Calculated properties

DFT (PBEsol) predicts that NaCdIrH₆ [F-43m] has an average volume per atom of 9 A^3/atom.
DFT (PBEsol) predicts that FrRb₃I₄ [Cmmm] has a B_0 of 11 GPa.
DFT (PBEsol) gives diindium selenide [P-3m1] (-0.5% biaxial strain in the (11-20) plane) a minimum optical phonon frequency ω_min at the Γ point (imaginary modes negative) of 85.81 cm⁻¹.
r²SCAN+D3(BJ) gives ordered HgBr₀.₂₅Cl₁.₂₅I₀.₅ [Fmm2] (remark: doubtful) a direction-averaged hole mass m_h (harmonic mean) of 0.897 m₀.
hybrid DFT (HSE06) gives Cs₂AcLaSe₃S [Pm] a D_calc of 5.092 g/cm^3, an average distance from each atom to its closest neighbor of 3.164 Å, a lattice parameter a of 7.825 Å, a length of lattice vector b of 4.514 Å, a unit-cell parameter c of 8.708 Å and an angle β between the conventional lattice vectors a and c of 107.2 degrees.
hybrid DFT (HSE06) gives BaMgAg₂Te₂F₂ [P4mm] a calculated bandgap of 0.9 eV.
AM05 gives LiRbKAs [F-43m] a minimum optical phonon frequency ω_min at the Γ point (imaginary modes negative) of -83.34 cm⁻¹.
WC gives Sc₃Sb₂Se [Immm] (-2.4% uniaxial strain along [100]) a calculated bandgap of 0.0 eV.
hybrid DFT (HSE06) gives BeCu2GeTe2Se2 [C2] a calculated bandgap of 0.9 eV.
HISS gives LaPrPt10 [Immm] a DOS within ~0.4 eV of E_F of 0.495 states/eV per atom, a spin polarization near the Fermi level of -0.77 % and a maximum atom-resolved spin moment of 2.010 μ_B.
hybrid DFT (HSE06) predicts that BaSrAg₂Se₃ [Cm] has a D_calc of 5.862 g/cm^3, an average distance from each atom to its closest neighbor of 2.855 Å, a lattice parameter a of 16.13 Å, a length of lattice vector b of 4.355 Å, a unit-cell parameter c of 12.83 Å and an angle β between the conventional lattice vectors a and c of 121.6 degrees.
r²SCAN+rVV10 gives SnAs₂Se₄ [R-3m] (remark: without LO-TO splitting) a maximum zone-center phonon frequency (no LO-TO splitting) of 229 cm⁻¹.
HSE06+BSE gives CsAlC₂O₆ [R-3] a binding energy of the first direct exciton of 2.976 eV, a lowest bright exciton energy of 5.742 eV and a BSE refractive index at 589 nm of 1.694.
DFT-LDA predicts that Ti2LiAl3 [Cmmm] has a DOS within ~0.2 eV of E_F of 0.507 states/eV per atom.
PBEsol+D3 gives zinc-blende boron nitride (+1.2% uniaxial strain along [001]) an energy relative to the unstrained structure of 1.962 meV per atom and a σ_uniaxial (tensile > 0) of 8.953 GPa.
PET-OMAD-S (machine-learned potential) predicts that LuHfGe₄ [Pm] has a G_VRH of 58.75 GPa, a VRH Young's modulus of 146.3 GPa, a Poisson's ratio from the Hill-averaged bulk and shear moduli of 0.245, a polycrystalline longitudinal elastic wave velocity v_l of 4.234 km s⁻¹, a speed of sound (shear waves, polycrystal) of 2.461 km s⁻¹ and a Debye temperature from elastic constants of 308.1 K.